Computed values

[r2SCAN+rVV10] clean tungsten (110) surface, reaction MoOCl4 → MoOCl3* + Cl* at a full inhibitor layer of butanethiol (bound by BuSH → C4H9S* + ½ H2; 6.1 per nm²), less one molecule per cell,, surface cell area 1.48 nm² (remark: not checked against measurements; other bonds change too; the inhibitors move aside, over an unknown barrier; the reference layer relaxed to a lower form): reaction energy with the products still adsorbed, referenced to the separated reactants = -4.60 eV
[r2SCAN+rVV10] a-HfO2 (6.7 OH/nm²), reaction C2H5* + H2O → C2H6O + H* at a full inhibitor layer of iodoethane (bound by EtI → C2H5* + I*; 1.7 per nm²), surface cell area 1.19 nm² (remark: this method missed its lab check on layers' densities and losses; one patch of a glass that a learned potential made; other bonds change too): energy of the separated products relative to the separated reactants = 0.22 eV, by-product desorption energy = 1.08 eV
[optB88-vdW//r2SCAN+rVV10] clean copper (111) surface, reaction Ru(tmm)(CO)3 → Ru(tmm)(CO)2* + CO* (Ru(tmm)(CO)3 = tricarbonyl(trimethylenemethane)ruthenium) at a full inhibitor layer of imidazole (bound by imidazole → C3H3N2* + ½ H2; 6.1 per nm²), surface cell area 1.48 nm² (remark: not checked against measurements; a product has no bond to the surface, and might desorb; a surface atom is drawn up, over an unknown barrier): reaction energy with the products still adsorbed, referenced to the separated reactants = 1.02 eV
[ωB97M-V//r2SCAN+rVV10] (101)-oriented α-cristobalite SiO2 capped with 4.9 NH2 per nm² of surface, reaction N-H* + Ru(tmm)(CO)3 → N-Ru(CO)3(tmm·H)* (Ru(tmm)(CO)3 = tricarbonyl(trimethylenemethane)ruthenium), surface cell area 1.63 nm² (remark: not checked against measurements; the slab has a lower form; the surface is metastable, as it has a lower form): reaction energy with the products still adsorbed, referenced to the separated reactants = -0.31 eV
[optB88-vdW//r2SCAN+rVV10] a-Al2O3 (7.2 OH/nm²) bearing O-Co(CO)2* formed by O-H* + CpCo(CO)2 → O-Co(CO)2* + CpH, reaction Co(CO)2* + H2 → Co(CO)(H2)* + CO (with the co-reactant's H-H bond parted), surface cell area 1.11 nm² (remark: not checked against measurements; one patch of a glass that a learned potential made; the slab has a lower form): energy of the separated products relative to the separated reactants = 1.51 eV
[r2SCAN+rVV10] clean molybdenum (110) surface, reaction C6H5S* + H2 → PhSH + H* at a full inhibitor layer of benzenethiol (bound by PhSH → C6H5S* + ½ H2; 2.0 per nm²), surface cell area 1.54 nm² (remark: this method missed its lab check on layers' densities and losses): energy of the separated products relative to the separated reactants = 4.03 eV
[optB88-vdW//r2SCAN+rVV10] bare NiAl(110), reaction [C6H6N]* + MoO2Cl2 → Cl* + [C6H6N]MoO2Cl at a full inhibitor layer of aniline (bound by aniline → C6H6N* + ½ H2; 4.3 per nm²), 0.92 nm² cell (remark: not checked against measurements): reaction energy with the products still adsorbed, referenced to the separated reactants = -1.26 eV, energy of the separated products relative to the separated reactants = 0.15 eV
[r2SCAN+rVV10] pristine (100) surface of TiN, reaction RuO4 → RuO4* (between the inhibitors) at a full inhibitor layer of 1-hexyne (bound by BuCCH → C6H9* + ½ H2; 5.6 per nm²), surface cell area 1.78 nm² (remark: not checked against measurements; other bonds change too; the inhibitors move aside, over an unknown barrier): reaction energy with the products still adsorbed, referenced to the separated reactants = -6.01 eV
[r2SCAN+rVV10] hydroxylated (0001) surface of hexagonal La2O3 with 10.0 OH groups per nm², reaction MoO2Cl2 → MoO2Cl* + Cl* at a full inhibitor layer of aniline (bound by aniline + OH* → C6H6N* + H2O; 3.3 per nm²), less one molecule per cell,, surface cell area 1.20 nm² (remark: not checked against measurements; the slab has a lower form; the surface has many forms, and lower ones may exist): reaction energy with the products still adsorbed, referenced to the separated reactants = -1.57 eV
[optB88-vdW//r2SCAN+rVV10] amorphous MoO3 with 4.1 OH/nm² (model of the native oxide on Mo), reaction C4H9S* + H2 → BuSH + H* at a full inhibitor layer of butanethiol (bound by BuSH + OH* → C4H9S* + H2O; 4.1 per nm²), surface cell area 1.46 nm² (remark: r2SCAN+rVV10 missed its lab check on layers' densities and losses; one patch of a glass that a learned potential made): reaction energy with the products still adsorbed, referenced to the separated reactants = 1.10 eV, energy of the separated products relative to the separated reactants = 1.59 eV, by-product desorption energy = 0.49 eV
[HSE06-D3(BJ)//r2SCAN+rVV10] Si(100)-(2×1):H with one H per dimer atom, reaction Hf(OiPr)4 → HfC12H28O4(H)* (in which the surface's Si-H bond parts, with what it took from the surface in brackets; Hf(OiPr)4 = tetraisopropoxohafnium), surface cell area 2.36 nm² (remark: not checked against measurements; other bonds change too): reaction energy with the products still adsorbed, referenced to the separated reactants = -0.64 eV
[r2SCAN+rVV10] clean platinum (111) surface, reaction Ru(acac)3 → Ru(acac)2* + acac* (Ru(acac)3 = tris(acetylacetonato)ruthenium), surface cell area 1.67 nm² (remark: not checked against measurements; a structure isn't fully relaxed; its electronic state is in doubt): ΔE_rxn (separated reactants → adsorbed products, surface annealed) = -2.84 eV
[r2SCAN+rVV10] amorphous InGaZnO4 with 6.9 OH per nm², reaction Ru(tmm)(CO)3 → Ru(tmm)(CO)2* + CO (Ru(tmm)(CO)3 = tricarbonyl(trimethylenemethane)ruthenium) at a full inhibitor layer of aniline (bound by aniline + OH* → C6H6N* + H2O; 4.3 per nm²), less one molecule per cell,, 1.16 nm² cell (remark: not checked against measurements; one patch of a glass that a learned potential made; the slab has a lower form): reaction energy with the products still adsorbed, referenced to the separated reactants = 2.06 eV, energy of the separated products relative to the separated reactants = 1.54 eV
[r2SCAN+rVV10] β-Si3N4(0001) with 6.0 Cl and 6.0 NH per nm², reaction Cl* + HfCp(NMe2)3 → NMe2* + Hf(C5H5)Cl(NMe2)2 (HfCp(NMe2)3 = (cyclopentadienyl)tris(dimethylamido)hafnium), 1.50 nm² cell (remark: not checked against measurements): reaction energy with the products still adsorbed, referenced to the separated reactants = -1.30 eV, energy of the separated products relative to the separated reactants = -0.84 eV, by-product desorption energy = 0.46 eV
[r2SCAN+rVV10] H/Si0.5Ge0.5(100)-(2×1) (two H per dimer, one on each atom), reaction Ge-H* + MoF6 → Ge-MoF5* + HF, surface cell area 1.22 nm² (remark: not checked against measurements; one random arrangement of the alloy): reaction energy with the products still adsorbed, referenced to the separated reactants = 0.02 eV, energy of the separated products relative to the separated reactants = 0.26 eV, by-product desorption energy = 0.23 eV
[r2SCAN+rVV10] hydroxylated m-ZrO2(-111) surface (4.5 bridging OH/nm²), reaction Si(nPr)(OMe)3 → Si(nPr)(OMe)2* + OMe* (with one of the surface's OH pulled off it and onto the Si; Si(nPr)(OMe)3 = trimethoxy(propyl)silane), surface cell area 1.33 nm² (remark: not checked against measurements): reaction energy with the products still adsorbed, referenced to the separated reactants = -1.87 eV